According to r²SCAN, the (101̄0) face of FeGa (R3̄m) has a surface energy of 1.57 J/m2. According to r²SCAN, the (100) face of MnTa₂O₆ (manganese(II) tantalate) (P4₂/mnm) has a surface energy of 1.16 J/m2. At the r²SCAN level, the (202̄5) face of Y₂RuIr₃ (R3̄m) shows a surface energy of 2.10 J/m2. At the r²SCAN level, the (101) face of BiScSiO₅ (P2₁/c) shows a surface energy of 0.85 J/m2. According to r²SCAN, the (210) face of Li₇CuGa₈Te₁₆ (P4̄) has a surface energy of 0.52 J/m2. At the r²SCAN level, the (213̄1) face of Sr₃Al₃Ge₂SbO₁₄ (P321) (remark: may be polar) shows a surface energy of 1.38 J/m2. According to r2SCAN+rVV10, the (110) face of MgIn₂SnN₄ (I4̄) (remark: may be polar) has a surface energy of 1.94 J/m2. At the r²SCAN level, the (010) face of Sc₂Pt (Pnma) shows a surface energy of 1.47 J/m2. At the PBEsol level, the (001) face of Mg₁₁Zn₄ScS₁₆ (I4/mmm) shows a surface energy of 0.49 J/m2. According to LDA, the (112) surface of ScTiPd2Sn2 (P-4m2) has a surface energy of 1.65 J/m2. At the r²SCAN level, the (211) surface of ScTaC (F-43m) shows a surface energy of 2.26 J/m2. According to r2SCAN+rVV10, the (100) face of TaSe₃ (tantalum triselenide) (P2₁/m) has a surface energy of 0.31 J/m2. At the r2SCAN+rVV10 level, the (100) face of MgBeTe₂ (I4̄2d) shows a surface energy of 0.65 J/m2. At the r2SCAN+D4 level, the (011̄) face of BPO₄NH₃ (P1) (remark: may be polar) shows a surface energy of 0.86 J/m2. According to r²SCAN, the (111) face of gamma′-TaCo₃ has a surface energy of 2.60 J/m2. At the r²SCAN level, the (101̄0) face of BaCa₃Mg₈N₈ (P3̄m1) shows a surface energy of 1.08 J/m2.